| Compound | Space group | Functional | Bulk modulus [GPa] |
|---|---|---|---|
| Li3Mn5Ni5Ge5 | I-4m2, tetragonal | DFT-r2SCAN | 111 |
| AgGaGeSe4 | I-4, tetragonal | r²SCAN+rVV10 | 42 |
| Rh3IrS6 | P-1, triclinic | r²SCAN+rVV10 | 174 |
| Ho3Zr2Al4 | P6_3/mcm, hexagonal | DFT-r2SCAN | 76 |
| Sc2Sn3TeO12 | Cmm2, orthorhombic | DFT-r2SCAN | 196 |
| K3Ta3O6(BO3)2 | P-62m, hexagonal | DFT-r2SCAN | 166 |
| AlV3O9 | C2/c, monoclinic | r²SCAN+U | 49 |
| Cu4NiRh2SnO8 | P2/m | r²SCAN+U | 165 |
| AlMoO3 | P6_3/mmc, hexagonal | r²SCAN+U | 218 |
| CaV3O8 | P2_1/m, monoclinic | r²SCAN+U | 82 |
| Cu3GeS4 | P-43m, cubic | r²SCAN+rVV10 | 25 |
| IrAlGe | F-43m, cubic | DFT-r2SCAN | 164 |